Computed values

At the optB88-vdW level, ordered Cs0.5K1.5SeS2 (Cm) (remark: doubtful: it includes the strain energy of another functional's geometry) shows an energy of mixing from CsK3Se6 and CsK3S6 in the Cm structure of -5.525 meV/atom. At the optB88-vdW level, ordered Cs0.5K1.5Se2.5S0.5 (P1) (remark: doubtful: it includes the strain energy of another functional's geometry) shows an energy of mixing from CsK3Se6 and CsK3S6 in the Cm structure of -0.447 meV/atom.